Compound & Space group & System & Theory & Remark & Result & experiment \\
\hline
AgInGeSe4 & I-4, tetragonal & neutral Ag vacancy (V_{Ag}), 35-atom cell, from the pure elements & r2SCAN & - & energy of formation 1.31 eV & - \\
Sn3S4Se2 & - & neutral Se-on-Sn antisite defect (Se_{Sn}) (next to 5 S and 1 Se) in a sheet, 27-atom cell, from the pure elements & r2SCAN & - & energy of formation 2.51 eV & - \\
MgPb2SSe2 & Imm2, orthorhombic & (100) surface plane, 10.2 Å film & vdW-DF3-opt2 & - & electron affinity χ 4.26 eV & - \\
GeSb2Se4 & R3m, rhombohedral & neutral Sb vacancy (V_{Sb}) (site 2 of 2), 28-atom cell, from the pure elements & PET-OMAD-S (machine-learned potential) & doubtful: it includes the strain energy of another functional's geometry & energy of formation 0.97 eV & - \\
CaPb2O2Cl2 & C2/m & - & vdW-DF3-opt2 & - & calculated direct gap Eg,dir 2.506 eV & - \\
Ca4MgSe5 & R-3m, rhombohedral & neutral O interstitial defect (O_{i}), 30-atom cell, from the pure elements & LDA & doubtful: it includes the strain energy of another functional's geometry & energy of formation -1.89 eV & - \\
HfTi3C2N2 & R3m & (11-20) surface, 6.1 Å film & HSE12 & - & calculated electronic band gap 0.00 eV & - \\
AgInSe2 & P3m1 & (11-20) surface, 6.4 Å film & PET-OMat-S (machine-learned potential) & - & surface formation energy 0.18 J/m² & - \\
Ca3PdCu & P21/m, monoclinic & (010) surface plane, 8.3 Å film & HSE06 & - & work function 2.95 eV & - \\
chalcopyrite silver selenogallate & - & - & PBEsol & - & cell length a 5.924 Å; c lattice constant 11.15 Å; density ρ 5.696 g/cm^3; average nearest-neighbour interatomic distance 2.477 Å; mean Ag–neighbor distance (4 nearest neighbors) 2.600 Å & a = 5.991, c = 10.885 Å (chalcopyrite, 301 K, X-ray powder diffraction), density = 5.76 g/cm³ \\
MgNiP2O7 & C2, monoclinic & N dopant on an O site (N_{O}) (site 1 of 4), 1 in 21 & r2SCAN & - & cell length a 6.434 Å; cell length b 8.245 Å; c lattice constant 4.500 Å; doped-site bond distance d_avg, averaged over the 2 nearest neighbours 1.596 Å; relative change in volume per atom 0.437 % & - \\
FrKI2 & R-3m, rhombohedral & (10-10) surface plane, 12.0 Å film & HSE06 & - & calculated direct gap Eg,dir 3.263 eV & - \\
La4Ni3CO7 & C2, monoclinic & middle pair & MACE-MPA-0 (machine-learned potential) & - & pair interaction energy (negative = attractive) 0.531 eV & - \\
YNi4GaAl2 & R-3m, rhombohedral & (10-10) surface plane, 4.6 Å film & HSEsol & - & work function 4.02 eV & - \\
LaCu2GaSn & P4/nmm, tetragonal & neutral Cu-on-La antisite defect (Cu_{La}), 30-atom cell & SOGGA11 & - & density of states within about 0.4 eV of the Fermi energy 0.449 states/eV per atom & - \\
ZnSb2 & P43212, tetragonal & (001) surface plane, 10.5 Å film & r2SCAN+D3(BJ) & - & calculated direct gap Eg,dir 1.440 eV & - \\